Computed values

[HISS] OSi2≡Si• centre near the SiO2 interface on Si(001) (model 3), 0.7 Å into the Si from interface 2, total charge 0, reaction: Si-H + H′2 → Si-H′ + HH′ (remark: one path at one site in one model; the products have a lower arrangement; the same calculation in HSE06 missed its lab check): reverse barrier = 1.54 eV, reaction energy (final less initial state) = 0.11 eV